First-principles data

monoclinic ZrO2(010) surface, 10.4 Å slab
functional: LDA
remark: doubtful: it includes the strain energy of another functional's geometry
E_surf: 2.72 J/m^2
experimental value: ZrO2 (monoclinic, P21/c): mean surface energy = 1.9 J/m² (surface enthalpy, derived from experimental data)